AlN, C(N)-C(N) pair, charge +1, spin 1/2, about Cs symmetry, nucleus: Al with 3 N at 1.87 to 1.90 Å and 1 C at 2.04 Å, 2.04 Å from the atom with the most spin, mean of 2 alike; HSE (remark: this charge is never the stable one); quadrupole coupling eQVzz/h of ²⁷Al: 7.13 MHz; field-gradient asymmetry η: 0.54; net spin on the atom (in its Voronoi cell): 0.050 electrons; net s spin on the atom (in its PAW sphere): 0.008 electrons; net p spin on the atom (in its PAW sphere): 0.022 electrons; net d spin on the atom (in its PAW sphere): 0.007 electrons